Calculated properties

We ran non-spin-polarized r2SCAN+rVV10//rev-vdW-DF2 on breakdown of CCHC(C)CHCCHC already adsorbed on ruthenium (10-11) into CCHC(C)CHC* and CHC* (remark: the same calculation in rev-vdW-DF2 missed its lab check; these minima needn't be the lowest) and found that its E_a (forward, from the last local minimum before the TS) is 0.440 eV and its reverse barrier from the local minimum just after the transition state is 0.308 eV.